XA-type Fe2CoSi
functional: DFT-r2SCAN
ΔEf: -0.33 eV/atom